With HISS+SOC, we obtain for zinc thiogallate [I-42m, No. 121] a highest Gamma-point phonon wavenumber of the calculated cell of 383.1 1/cm.